{"compound": "aqueous HF2⁻ attack on the Si-H bond of the H-rich nitride or polysilazane model cluster SiH(NH2)2-H", "system": "3 additional explicit water molecules, 1 M etchant, associative mechanism", "method": "DLPNO-CCSD(T)/CBS//B3LYP-D4 plus ωB97M-V/SMD solvation", "remark": "this method missed its lab check", "Gibbs energy of the third intermediate relative to the separated reactants (with the bond broken and a new group on the center, 25 °C) [kJ/mol]": 23.8, "Gibbs energy of the fourth transition state relative to the separated reactants (H transfer, 25 °C) [kJ/mol]": 27.9, "Gibbs energy of the product complex relative to the separated reactants (25 °C) [kJ/mol]": -108.4}